First-principles data

1. Si2CN4 (Aea2), Ni on Si's site: DD-RSH-CAM (remark: this charge state isn't settled) Ni–N nearest-neighbour bond length for charge -1 1.83 angstrom, off-centre displacement of the Ni atom at charge -1 0.11 angstrom, Ni–N nearest-neighbour bond length for charge -2 1.96 angstrom, off-centre displacement of the Ni atom at charge -2 0.26 angstrom